First-principles data

Task: estimate the DFT-PBE result for Cs2AuScI6 (P4/mmm) (remark: doubtful: the k-mesh, or the interpolation on it, may be too coarse).
Answer: density of states N(E) averaged over approximately E<sub>F</sub> ± 0.2 eV 0.110 states/eV per atom

Q: What does DFT-r2SCAN give for Co2ZrSi2 (I4/mmm)?
A: The density of states N(E) averaged over approximately E<sub>F</sub> ± 0.2 eV is 0.425 states/eV per atom.

Task: estimate the DFT-PBE result for NiPdPtFe (Pmmm, #47) ((010) biaxial strain, ε = -1.2%).
Answer: density of states N(E) averaged over approximately E<sub>F</sub> ± 0.2 eV 0.883 states/eV per atom, spin polarization near the Fermi level -56.83 %, max. atomic spin moment m<sub>s</sub> 3.175 μB, strain energy per atom 3.250 meV/atom and average in-plane stress (tensile positive) -3.137 GPa

Task: estimate the DFT (LDA) result for IrCo (R-3m, #166) (cell parameters taken from CoFe).
Answer: density of states N(E) averaged over approximately E<sub>F</sub> ± 0.2 eV 1.214 states/eV per atom, mean Fermi velocity ⟨v<sub>F</sub>⟩ 4.442 10⁵ m/s, spin polarization near the Fermi level 11.55 % and max. atomic spin moment m<sub>s</sub> 0.699 μB

Task: estimate the PBEsol+SOC result for hcp Fe (P6<sub>3</sub>/mmc, #194).
Answer: density of states N(E) averaged over approximately E<sub>F</sub> ± 0.2 eV 1.175 states/eV per atom and mean Fermi velocity ⟨v<sub>F</sub>⟩ 3.712 10⁵ m/s

Q: What does DFT-PBEsol give for WSiC2 (R3m) (+2.25% uniaxial strain along [0001], other dimensions held)?
A: The density of states N(E) averaged over approximately E<sub>F</sub> ± 0.2 eV is 0.401 states/eV per atom and the mean Fermi velocity ⟨v<sub>F</sub>⟩ is 3.412 10⁵ m/s.

Task: estimate the SCAN result for TiNbAlC (P-3m1) (+3.6% uniaxial strain along [0001], other dimensions held).
Answer: density of states N(E) averaged over approximately E<sub>F</sub> ± 0.2 eV 0.286 states/eV per atom

Task: estimate the PBE+SOC result for D023 Al<sub>3</sub>Zr.
Answer: density of states N(E) averaged over approximately E<sub>F</sub> ± 0.2 eV 0.272 states/eV per atom

Q: What does DFT (LDA) give for Ti<sub>3</sub>NbSi<sub>2</sub>Ge<sub>2</sub> (Pmmm, #47)?
A: The density of states N(E) averaged over approximately E<sub>F</sub> ± 0.2 eV is 0.609 states/eV per atom.

Q: What does rVV10 give for B<sub>2</sub>NP (P-3m1, #164) (under 2 GPa pressure)?
A: The density of states N(E) averaged over approximately E<sub>F</sub> ± 0.2 eV is 0.097 states/eV per atom.

Q: What does DFT-r2SCAN give for Ni2InSn (P4mm) (at 4 GPa)?
A: The density of states N(E) averaged over approximately E<sub>F</sub> ± 0.2 eV is 0.377 states/eV per atom and the mean Fermi velocity ⟨v<sub>F</sub>⟩ is 6.057 10⁵ m/s.

Q: What does DFT-PBE give for Ta2Mo (P-3m1) (on the lattice of W2Mo)?
A: The density of states N(E) averaged over approximately E<sub>F</sub> ± 0.2 eV is 0.853 states/eV per atom and the mean Fermi velocity ⟨v<sub>F</sub>⟩ is 4.873 10⁵ m/s.